DFT results

When HfCuSn [P63mc, no. 186] is calculated with PET-OMat-S (machine-learned potential), the ΔHf is -0.3 eV atom⁻¹.
We ran GGA-PBEsol on ordered Zn0.5Cd0.5N6 [P1, no. 1] and found that its ΔHf is 0.4 eV atom⁻¹.
We ran r²SCAN+rVV10 on Ni2CuIn3 [Cmmm, no. 65] and found that its ΔHf is -0.2 eV atom⁻¹.
When Hf2Ru6B [Fm-3m, no. 225] is calculated with SCAN+rVV10, the ΔHf is -0.5 eV atom⁻¹.
When Al3GaP2Sb2 [C2] is calculated with PET-OMAD-S+D3(BJ) (machine-learned potential), the ΔHf is -0.2 eV atom⁻¹.
When Sn2TeSe2S4 [C2, no. 5] is calculated with SCAN (remark: doubtful: it includes the strain energy of another functional's geometry), the ΔHf is -0.3 eV atom⁻¹.
When LaFe2Si [R-3m, no. 166] is calculated with GGA-PBEsol, the ΔHf is -0.4 eV atom⁻¹.
When MgAgCu2 [P4/mmm] is calculated with TM, the ΔHf is 0.0 eV atom⁻¹.